cubic perovskite CaO₃Ru | DFT (PBE) | electronic density of states near the Fermi level (within about 0.4 eV): 0.497 states/eV per atom | spin polarization ratio near the Fermi energy: -5.82 % | highest phonon frequency at q = 0 for the cell used in the calculation: 738.4 cm⁻¹ | maximum site-projected spin moment: 0.978 μB
Ti-Cu-Al compound TiCu₆Al (space group Pmm2, #25), neutral Cu antisite on the Al site, 32 atoms/cell | DFT (PBEsol) | electronic density of states near the Fermi level (within about 0.4 eV): 0.481 states/eV per atom
Al (space group Fm3̄m, #225), neutral vacancy, 27 atoms/cell | PBE+D3(BJ) (remark: doubtful) | electronic density of states near the Fermi level (within about 0.4 eV): 0.369 states/eV per atom
Ti2NbCo9 (space group Cmmm) | DFT (PBEsol) | electronic density of states near the Fermi level (within about 0.4 eV): 1.316 states/eV per atom
W₂B (tungsten boride) (space group I4/mcm, #140), neutral interstitial H, 24 atoms/cell | DFT (PBEsol) | electronic density of states near the Fermi level (within about 0.4 eV): 0.521 states/eV per atom
CN₄Nb₂SiZr₄ (space group Cm, #8) | DFT (PBEsol) | electronic density of states near the Fermi level (within about 0.4 eV): 0.454 states/eV per atom
AsCu₄Sb (space group P4mm, #99), neutral vacancy on the Cu sublattice (next to 2 As, 8 Cu and 2 Sb), 24 atoms/cell | DFT (PBE) | electronic density of states near the Fermi level (within about 0.4 eV): 0.343 states/eV per atom
C₂N₃Nb₃W₂ (space group P3m1, #156), neutral vacancy on the C sublattice (site 1 of 2), 40 atoms/cell | vdW-DF | electronic density of states near the Fermi level (within about 0.4 eV): 0.274 states/eV per atom
Ag9In2Sn (space group P-3m1), Hg substituting for In, 25% Hg | DFT (PBEsol) | electronic density of states near the Fermi level (within about 0.4 eV): 0.293 states/eV per atom
TiWC (titanium tungsten carbide) (space group P3m1, #156), Hf-on-Ti substitution, 1/9 substitution | r2SCAN meta-GGA | electronic density of states near the Fermi level (within about 0.4 eV): 0.336 states/eV per atom
Ge₂HfSi₂Ti (space group F222, #22), Sc-on-Hf substitution, with 25% scandium | DFT (PBEsol) | electronic density of states near the Fermi level (within about 0.4 eV): 0.377 states/eV per atom
ZrSnSe₄ (zirconium tin selenide) (space group P2/m, #10), Bi-on-Se substitution (next to 2 Sn and 1 Zr), 1/16 substitution | r2SCAN meta-GGA | electronic density of states near the Fermi level (within about 0.4 eV): 0.241 states/eV per atom
Sn2Cu5Te7 (space group C2), In substituting for Cu (site 2 of 3), 20% In | r2SCAN meta-GGA | electronic density of states near the Fermi level (within about 0.4 eV): 0.289 states/eV per atom
Fe-Pt-Ni compound FePtNi₆ (space group P4/mmm, #123), Ag-on-Pt substitution, 1/4 substitution | DFT (PBE) | electronic density of states near the Fermi level (within about 0.4 eV): 1.136 states/eV per atom | spin polarization ratio near the Fermi energy: -54.99 % | net spin magnetisation per cell: 27.69 μB | maximum site-projected spin moment: 2.894 μB
Bi₃Ni₃S₈ (bismuth nickel sulfide) (space group R3̄m, #166) | DFT (PBE) | electronic density of states near the Fermi level (within about 0.4 eV): 0.742 states/eV per atom
LaS (lanthanum sulfide) (space group I4/mmm, #139) | r2SCAN meta-GGA | electronic density of states near the Fermi level (within about 0.4 eV): 0.507 states/eV per atom | highest phonon frequency at q = 0 for the cell used in the calculation: 258.5 cm⁻¹